When Tl$_{2}$TiF$_{6}$(0001) surface (P$\bar{3}$m1) is calculated with r2SCAN+U+rVV10, the surface energy is 0.27 J/m2. When Li$_{3}$InSiSe$_{5}$(0 1 0) surface (Pna2$_{1}$) (against: water) is calculated with band alignment (HSE06, as a correction to r2SCAN+rVV10) (remark: from the mean of two faces 0.3 eV apart), the HSE06 driving force for photocatalytic H₂ evolution at pH 7 is 0.34 eV, the HSE06 driving force for water oxidation at pH 7 is 1.52 eV and the lesser of the H₂ and O₂ evolution margins in neutral water at the lowest-energy facet with the HSE06 hybrid functional is 0.34 eV. We ran HSE06 on Si$_{3}$C$_{4}$ (P4$_{2}$/mnm) and found that its mean atomic volume is 10.3 Å3/atom. We ran r2SCAN on AlSiCN (P3m1) and found that its calculated smallest direct gap is 4.82 eV. We ran HSE06 on BiNb$_{3}$O$_{10}$ (P$\bar{1}$) and found that its calculated smallest direct gap is 2.90 eV. We ran r2SCAN on Ti2RuIr2GeSi (I212121) and found that its bulk modulus K is 225 GPa. We ran r2SCAN on RbB$_{4}$CN$_{3}$(0 0 1) surface (Cmcm) and found that its surface energy is 0.36 J/m2. We ran r2SCAN on TaW$_{2}$Co$_{2}$NiB$_{3}$(1 0 1) surface (Pnma) (spin polarization neglected) and found that its vacuum work function is 4.89 eV. When Nb2S (P4/nmm) is calculated with r2SCAN+D4, the bulk modulus K is 91 GPa. When NaNb$_{9}$C$_{6}$S$_{6}$ (P31m) is calculated with r2SCAN, the mean atomic volume is 15.9 Å3/atom. Measurements on Ag2O3 (Fdd2) find a formation enthalpy of 33.9 kJ/mol (298 K). We ran r2SCAN+rVV10 on Ag$_{2}$O$_{3}$ (Fdd2) and found that its formation energy per atom is -0.09 eV atom⁻¹. We ran r2SCAN on CaBi$_{2}$O$_{6}$ (P$\bar{3}$1m) and found that its r2SCAN electronic dielectric constant is 4.30. When Co$_{3}$IrGe$_{6}$Te$_{2}$ (P1) is calculated with r2SCAN, the bulk modulus K is 110 GPa. When RaPb$_{2}$TeSe$_{2}$ (Cmcm) is calculated with r2SCAN+rVV10, the formation energy per atom is -1.01 eV atom⁻¹. We ran r2SCAN on LaPd$_{2}$ (P$\bar{6}$2m) and found that its degree of elongation of the equilibrium particle shape is 1, its equilibrium morphology flatness is 1.07, its dominant facet family's share of the equilibrium crystal shape (ECS) area is 64 %, its average surface energy of the equilibrium crystal shape is 1.06 J/m2, its energy of formation of a 5 nm nanocrystal is -0.629 eV atom⁻¹ and its equilibrium crystal shape (ECS) sphericity Ψ is 0.95. We ran r2SCANh on OsSiTe (P2$_{1}$/c) and found that its magnetization M is 0.00 μB/atom. When Ca$_{15}$Ti$_{15}$Tc$_{2}$O$_{48}$ (P1) is calculated with HSE06, the calculated bandgap energy is 1.83 eV. When Cs$_{11}$La$_{13}$N$_{2}$Se$_{3}$S$_{20}$ (Pm) is calculated with r2SCAN, the shear modulus is 22 GPa and the Young's modulus is 56 GPa. We ran r2SCAN on NaGdCd10O8S4 (P1) and found that its calculated bandgap energy is 0.97 eV. We ran r2SCAN on Zr$_{12}$PdC$_{8}$Sb$_{8}$ (R$\bar{3}$m) and found that its bulk modulus K is 94 GPa. When TiBe$_{2}$C$_{2}$ (Pnnm) is calculated with r2SCAN, the density is 3.27 g/cm³, the formation energy ΔE$_{cp}$ relative to the most competing phases is 394 meV atom⁻¹, the cohesive energy E$_{c}$ is 5.67 eV atom⁻¹ and the DOS at the Fermi level is 0.13 per eV per atom. When Pb$_{2}$ThO$_{4}$ (I4/mmm) is calculated with HSE06, the calculated smallest direct gap is 3.04 eV. When YRuSi (P4/nmm) (elements: metals) is calculated with r2SCAN (remark: another defect is cheaper), the lowest formation energy of an A$_{B}$ + B$_{A}$ antisite defect pair is 3.66 eV. We ran r2SCAN on Ba$_{4}$IrO$_{7}$(0 0 1) surface (P$\bar{1}$) and found that its ΔE$_{ads}$ (molecularly adsorbed CH$_{4}$, this calculation's functional) is -0.20 eV.